We ran MACE-MPA-0 (machine-learned potential) on R-phase BiFeO₃ (uniaxial strain ∥ [0001]: +3%) (remark: not the ground state) and found that its energy relative to the unstrained cell is 4.425 meV/atom and its uniaxial stress, positive in tension is 3.628 GPa.
We ran MACE-MPA-0+D3(BJ) (machine-learned potential) on orthorhombic Ba₃ZrTi₂O₉ (space group Cmmm, no. 65) (uniaxial strain ∥ [100]: -3%) and found that its energy relative to the unstrained cell is 10.52 meV/atom and its uniaxial stress, positive in tension is -8.401 GPa.